First-principles data

Q: What does DD-r2SCAN give for the Ge-Cl pair (Ge_Al–Cl_O) in sapphire (Al2O3) (most favourable atomic arrangement for each defect charge) (remark: not checked against measurements)?
A: The V_rel (q = 0) is 21.7 Å^3, the strain derivative of the formation energy in charge state 0 under tensile biaxial strain in the (001) plane is -682 meV/%, the lowest slope of formation energy vs. tensile strain among defect orientations, uniaxial stress along [100], charge 0 is -273 meV/% and the dE_f/dε for uniaxial stress ∥ [100] (ε > 0 in tension, q = 0, max. over orientations) is -203 meV/%.